DFT results

At the PBEsol on HSE06 geometries level, a N self-interstitial (N_i) in beta-trisilicon tetranitride in P6_3/m (charge -2, spin 1/2, about C1 symmetry, nucleus: N with 3 Si at 1.76 to 1.83 Å, part of the defect and with the most spin) (remark: this charge is never the stable one) shows an a_iso(¹⁴N) of 13.4 MHz, a ¹⁴N anisotropic hyperfine constant b (A∥ = a + 2b) of 25.9 MHz, an e²Qq/h (¹⁴N) of 2.51 MHz and a site spin magnetisation (Voronoi-cell integration) of 0.466 electrons.